First-principles data

Compound; Space group; Theory; Remark; Result
Cs₂MgI₂Cl₂; I4/mmm; PBEsol+D3(BJ); -; "highest zone-center phonon frequency of the computed cell 228.5 cm^-1; Cs₂MgCl₄–Cs₂MgI₄ mixing energy (I4/mmm endmembers as reference) -31.37 meV/atom"
scheelite-type yttrium orthovanadate; I4₁/a; r2SCAN+D3(BJ); -; highest zone-center phonon frequency of the computed cell 852.6 cm^-1
Co-Pt-Cu compound CoPt₂Cu₃; Cmcm; r2SCAN; doubtful; "highest zone-center phonon frequency of the computed cell 236.1 cm^-1; CoCu–PtCu mixing energy (P63/mmc endmembers as reference) 16.03 meV/atom"
BeZn₃SeTeS₂; Pmm2; r2SCAN; -; "highest zone-center phonon frequency of the computed cell 496.8 cm^-1; BeZn₃SeTe₃–BeZn₃SeS₃ mixing energy (Pmm2 endmembers as reference) 37.93 meV/atom"
zinc telluride; -; r2SCAN; -; highest zone-center phonon frequency of the computed cell 176.1 cm^-1
Rb₂LiSb (rubidium lithium antimonide); Cmcm; PBEsol; -; highest zone-center phonon frequency of the computed cell 435.3 cm^-1
TiSeHI; Cm; PET-OMAD-S+D3(BJ) (machine-learned potential); -; highest zone-center phonon frequency of the computed cell 1019 cm^-1
ordered Hg₀.₇₅Zn₀.₂₅S₀.₇₅Se₀.₂₅; Pm; HSE06; -; highest zone-center phonon frequency of the computed cell 298.7 cm^-1